Within HSE06 at r2SCAN's lattice, a nearest-neighbor $\mathrm{Si_{As}}$–$\mathrm{V_{As}}$ pair in ZB gallium(III) arsenide (charge state +2, Cs symmetry) is found to have a mean Si–Ga distance over 4 neighbors of the defect Si atom in a 64-site cell with one k-point of 2.368 Å.
Within transition-state theory on rev-vdW-DF2//r2SCAN+rVV10, the reaction Ge-H* + WF6 → Ge-F* + WHF5 (ligand's swap with surface hydrogen) on Ge(100)-(2×1), with one H on each dimer atom (1.28 nm² cell) (remark: not checked against measurements; a higher saddle may lie on the way; the products lie above the transition state) is found to have a log10(rate/s⁻¹) per free site from the gas at 1 Torr, 100 °C of -8.9, a log10(rate/s⁻¹) per free site from the gas at 1 Torr, 200 °C of -6.8, a log10(rate/s⁻¹) per free site from the gas at 1 Torr, 300 °C of -5.3, a log10(rate/s⁻¹) per free site from the gas at 1 Torr, 400 °C of -4.3, a base-10 logarithm of the rate constant (s⁻¹) at 100 °C, with the adsorbed state as the initial state of -1.8 and a base-10 logarithm of the rate constant (s⁻¹) at 200 °C, with the adsorbed state as the initial state of 1.1.